formula  system  functional  remark  E_seg(La) relative to mid-slab sites (negative if the segregated site is preferred) [eV per La]
freestanding (101)-oriented tetragonal Hf0.5Zr0.5O2 (P42/nmc) thin film with a thickness of 6 cation layers  indexed on a 3.6 × 3.6 × 5.2 Å cell, Hf and Zr in alternate planes, with 2 H2O taken up on each face, doped with 1 La for Hf and 1 interstitial H per 45 Å² cell, dopants in the outermost cation layer at the face with the higher vacuum level before doping  r2SCAN on r2SCAN+rVV10 geometries  the same calculation in r2SCAN+rVV10 missed its lab check  -1.551